First-principles data

PBEsol on rescaled r2SCAN geometries predicts that a free-standing 1.32 nm diameter [110] nanowire of CoSi2 in Fm-3m (41 atoms per repeat, as Co14Si27) (remark: not checked against measurements) has a per-atom excess energy E_exc vs. bulk (0 K, extra atoms vs. Co metal) of 0.483 eV/atom and an E_excess/A_nominal at 0 K (surplus atoms vs. metallic Co) of 2.04 J m-2.
HSE06 on r2SCAN geometries gives an O atom (bonded to 3 In and 1 Zn at 1.95 to 2.25 Å) in amorphous InGaZnO4 of low density (4.75 g/cm³) (defect-free, quenched sample 3) (remark: such values missed their lab check; a learned potential made the glass) a ¹⁷O QCC (C_Q) of 2.75 MHz.
DFT-r2SCAN predicts that tellurium on the arsenic sublattice at the Ga-core 30° Shockley partial dislocation in AsGa in F-43m, #216 (Burgers vector 1/6⟨112⟩, line along ⟨110⟩, glide plane (111), core structure: glide set, with its core atoms paired along the line, one defect per 16.0 Å of line) has a distance between tellurium and its closest atom in the bulk, charge +1 of 2.68 Å and a Löwdin charge of Te in the bulk, charge state +1 of 0.30 e.
DFT (LDA) predicts that La/Al co-doped SrTiO3 perovskite (1 La replacing Sr and 1 Al replacing Ti per 4 f.u.) (lowest arrangement found, (110) film clamped to the lattice of SrRuO3, space group P1, pseudocubic axes a ≤ b) (remark: not checked against measurements; functionals disagree on how polar it is; for one orientation of the dopants; omits the quantum motion that keeps real SrTiO3 non-polar; includes local shifts around the defects) has an average a-axis polar displacement of titanium atoms of 0.001 Å, a site-averaged Ti polar displacement δb of 0.010 Å and a mean polar displacement Δ_Ti along c of 0.005 Å.
HSE06 on r2SCAN geometries gives an O atom (bonded to 1 In and 3 Zn at 1.99 to 2.11 Å) in amorphous In-Zn oxide (In:Zn = 1:3) (defect-free, quenched sample 2) (remark: such values missed their lab check; a learned potential made the glass) a ¹⁷O QCC (C_Q) of 1.63 MHz.
DFT (LDA) predicts that wurtzite AlN doped with 16.7% Gd on the cation sites ((0001) film at 0% biaxial strain, one quasi-random Al40Gd8N48 cell, uniform polarization reversal through the layered hexagonal structure) (remark: the same calculation in r2SCAN+rVV10 missed its lab check; real films switch at far lower fields) has an intrinsic coercive field from max. dE/dP along the path, forward switching of 33.7 MV/cm and an intrinsic coercive field from the maximum slope of the switching path, backward of 33.0 MV/cm.
r2SCAN + T-matrix and Boltzmann transport predicts that a Ge_In center in InN (charge +1, no free-carrier scattering, 1e20 defects/cm³) (remark: this method missed its lab check on dopants that give free carriers; the defect's scattering is probably a little low) has an average phonon-defect scattering rate at 0.5 THz of 0.012 ns⁻¹, an average phonon-defect scattering rate at 1 THz of 0.19 ns⁻¹, an average phonon-defect scattering rate at 1.5 THz of 1.0 ns⁻¹, an average phonon-defect scattering rate at 2 THz of 3.5 ns⁻¹, an average phonon-defect scattering rate at 3 THz of 30 ns⁻¹ and an average phonon-defect scattering rate at 4 THz of 54 ns⁻¹.
one-shot HSE06 on r2SCAN+rVV10 orbitals and geometries gives a free-standing (111) film of 5 cation layers cut from polar orthorhombic (Pca21) HfO2 (polar axis c, 1×2 cell, with 1 × (O²⁻ added on the positive face and O²⁻ taken off on the negative face) per 90 Å² cell) (remark: not checked against measurements) an E_surf (mean of both faces) of 1.31 J m-2, an energy difference E − Em (m: bulk monoclinic P21/c phase) of 439.9 meV per cation, a parent-crystal ΔE vs. bulk monoclinic (P21/c) of 71.9 meV per cation, an E(film with charges on its faces) − E(bare film), per charge pair of -0.493 eV and an ionization energy shift with respect to the bare film (referenced to the bulk band edge, average of both faces) of -0.08 eV.
DFT-r2SCAN gives the (11-23) twinning boundary in the WC-type phase of MoP (remark: not checked against measurements) a grain boundary energy of 1.921 J m-2 and an excess volume per unit interface area of 0.34 Å.
ωB97M-V//ωB97X-D3(BJ) predicts that gaseous CoCl2⁺ (cation of: cobalt dichloride) has a 2S+1 (ground state) of 5.
DFT-r2SCAN predicts that w-GaN:(Mg,O) with Mg substituting 8.33% of cations and O substituting 8.33% of anions (stress-free, one quasi-random Ga44Mg4N44O4 cell, single domain) (remark: not checked against measurements) has a stiffness tensor element c11 of 338 GPa, a stiffness tensor element c12 of 129 GPa, a stiffness tensor element c13 of 95 GPa, a stiffness tensor element c33 of 363 GPa and a stiffness tensor element c44 of 90 GPa.
HSE06 on r2SCAN geometries predicts that an O atom (bonded to 2 In and 2 Zn at 1.98 to 2.18 Å) in amorphous indium-zinc oxide (1:2 In:Zn) (defect-free, quenched sample 2) (remark: such values missed their lab check; a learned potential made the glass) has a ¹⁷O QCC (C_Q) of 3.21 MHz.
transition-state theory on optB88-vdW//r2SCAN+rVV10 (no better than guessing on published processes) predicts that the initial uptake of RuO4 after the inhibitor acetylacetone (enol) (100 Pa; a layer with a one-molecule gap in each cell wherever it stays) on bare Cu(111) vs. methylated amorphous SiO2 standing in for SiOCH, σ(Si-CH3) = 2.8 nm⁻², σ(OH) = 1.4 nm⁻² (precursor at 10 Pa) (remark: r2SCAN+rVV10 missed its lab check on sticking probabilities; first steps on ideal surfaces, not a film's selectivity; one patch of a glass that a learned potential made; the slab may have a lower form; this approach missed its lab check on selectivity; uptake on Cu(111) may be too high; uptake on SiOCH may be too low) has a lg of the substrate-to-substrate uptake rate ratio, Cu(111) divided by SiOCH, T = 150 °C of 12.0, a lg of the substrate-to-substrate uptake rate ratio, Cu(111) divided by SiOCH, T = 250 °C of 10.5 and a lg of the substrate-to-substrate uptake rate ratio, Cu(111) divided by SiOCH, T = 350 °C of 9.5.
DFT-r2SCAN predicts that Ti at the fcc Cu Σ19(331)[1-10] symmetric tilt grain boundary (substituting for Cu on the boundary plane, one solute atom per 1.11 nm²) (remark: this method missed its lab check) has a segregation energy ΔE_seg from a bulk Cu substitutional site (negative if bound) of -0.23 eV.
scalar-relativistic r2SCAN predicts that an isolated pair of neutral Tc and Cs atoms (lowest electronic state found) has an energy difference ΔE between the second-lowest and lowest electronic configurations found at a separation of 1.5 Å of 0.04 eV, an energy difference ΔE between the second-lowest and lowest electronic configurations found at a separation of 1.6 Å of 0.04 eV, an energy difference ΔE between the second-lowest and lowest electronic configurations found at a separation of 1.8 Å of 0.30 eV, an energy difference ΔE between the second-lowest and lowest electronic configurations found at a separation of 2 Å of 0.45 eV, an energy difference ΔE between the second-lowest and lowest electronic configurations found at a separation of 2.2 Å of 0.01 eV and an energy difference ΔE between the second-lowest and lowest electronic configurations found at a separation of 2.4 Å of 0.12 eV.
PBEsol on r2SCAN+rVV10 geometries gives a (100) superlattice of rutile TiO2 and HfO2 (3 and 3 cation planes in turn, stress-free, space group P2, the ideal rutile cell's axes) (remark: not checked against measurements) an average a-axis dynamical effective charge of oxygen of -2.83 e, an average Born effective charge of O along the b axis of -2.88 e and a mean cc component of the Born effective charge tensor of O of -3.12 e.